Compound, Space group, Case, Theory, Remark, Result
Al4ScYN6, Cm, at the lattice parameters of YScGa4N6, mBJ, -, direction-averaged hole mass mh (harmonic mean) 1.628 mₑ
rhombohedral Sb, R-3m, +2% biaxial strain in the (0001) plane, SCAN, doubtful, DOS near EF (about ±0.2 eV) 0.123 states/eV per atom
TaVS5, Pm, at 6 GPa, DFT (PBE), -, DOS near EF (about ±0.2 eV) 0.385 states/eV per atom
LuSr2VO6, P4/mmm, -, PET-MAD-S 1.6 (machine-learned potential), without LO-TO splitting, highest Γ-point phonon frequency 786 cm-1